DFT (r2SCAN) run on Pd7In3 (space group C2/m), (110) surface, 7.8 Å film finished: mean distance to the nearest neighbour = 2.702 Å, distance between the film's outermost nuclei = 6.820 Å, shortest distance between two atoms = 2.637 Å
DFT (r2SCAN) run on tetragonal intermetallic MgRh₃In₂ (space group P4/mmm), (110) face, 6.7 Å film finished: mean distance to the nearest neighbour = 2.687 Å, distance between the film's outermost nuclei = 4.750 Å, shortest distance between two atoms = 2.632 Å
DFT (r2SCAN) run on tetragonal intermetallic Fe₈Ir (space group I4/mmm), (100) face, 8.5 Å film finished: mean distance to the nearest neighbour = 2.456 Å, distance between the film's outermost nuclei = 7.180 Å, shortest distance between two atoms = 2.401 Å
DFT (PBEsol) run on trigonal intermetallic Fe₂Co (space group P3̄m1), (101̄0) face, 10.3 Å film finished: mean distance to the nearest neighbour = 2.362 Å, distance between the film's outermost nuclei = 9.037 Å, shortest distance between two atoms = 2.256 Å
hybrid DFT (HSE06) run on tetragonal RbNa₂SbO₄ (space group I4̄2m), (100) face, 8.9 Å film finished: mean distance to the nearest neighbour = 2.095 Å, distance between the film's outermost nuclei = 7.895 Å, shortest distance between two atoms = 1.860 Å
DFT (r2SCAN) run on hexagonal TiNb₂N₃ (titanium niobium nitride) (space group P6̄m2), (112̄0) face, 8.7 Å film finished: mean distance to the nearest neighbour = 2.102 Å, distance between the film's outermost nuclei = 7.194 Å, shortest distance between two atoms = 1.955 Å
DFT (PBEsol) run on tetragonal HfFeNiSi₂ (hafnium iron nickel silicide) (space group I4̄m2), (100) face, 7.4 Å film finished: mean distance to the nearest neighbour = 2.326 Å, distance between the film's outermost nuclei = 5.885 Å, shortest distance between two atoms = 2.182 Å
DFT (r2SCAN) run on cubic intermetallic BaSrPt (space group F4̄3m), (110) face, 21.0 Å film finished: mean distance to the nearest neighbour = 3.182 Å, distance between the film's outermost nuclei = 19.02 Å, shortest distance between two atoms = 3.014 Å
DFT (PBEsol) run on LaIr4Ge6, (001) film, about 9 Å thick (on the ordered crystal's own axes), with Pb for the outermost Ge finished: mean distance to the nearest neighbour = 2.557 Å, height between the outermost atoms = 9.053 Å, distance from a replaced site to the nearest atom of the rest of the film = 2.870 Å
DFT (r2SCAN) run on tetragonal intermetallic Zr₃Al₂ (space group P4₂/mnm), (100) face, 11.4 Å film finished: mean distance to the nearest neighbour = 2.790 Å, distance between the film's outermost nuclei = 10.35 Å, shortest distance between two atoms = 2.632 Å
DFT (PBEsol) run on MgAuSb (magnesium gold antimonide), (110) slab, about 11 Å thick (on the ordered crystal's own axes), with Sn for the outermost Mg finished: mean distance to the nearest neighbour = 2.763 Å, height between the outermost atoms = 9.646 Å, distance from a replaced site to the nearest atom of the rest of the film = 2.843 Å
DFT (PBEsol) run on HfTiC2, (100) film, about 10 Å thick ({110} on the underlying cubic axes), with Cr for the outermost Ti finished: mean distance to the nearest neighbour = 2.071 Å, height between the outermost atoms = 7.809 Å, distance from a replaced site to the nearest atom of the rest of the film = 1.884 Å
DFT (r2SCAN) run on orthorhombic YNbN₂ (yttrium niobium nitride) (space group Pnma), (100) face, 5.6 Å film finished: mean distance to the nearest neighbour = 2.008 Å, distance between the film's outermost nuclei = 4.341 Å, shortest distance between two atoms = 1.828 Å
DFT (r2SCAN) run on orthorhombic NbCoGe (niobium cobalt germanide) (space group Pnma), (010) face, 7.4 Å film finished: mean distance to the nearest neighbour = 2.384 Å, distance between the film's outermost nuclei = 6.149 Å, shortest distance between two atoms = 2.314 Å
hybrid DFT (HSE06) run on tetragonal GaP (gallium phosphide) (space group P4₂/mnm), (100) face, 13.3 Å film finished: mean distance to the nearest neighbour = 2.324 Å, distance between the film's outermost nuclei = 11.26 Å, shortest distance between two atoms = 2.262 Å
HSE06+D3 run on monoclinic TlCl₂Br (space group Cm), 2D sheet, 1 layer finished: mean distance to the nearest neighbour = 2.635 Å, height between the outermost atoms = 3.088 Å, lattice constant a = 6.768 Å, lattice constant b = 11.63 Å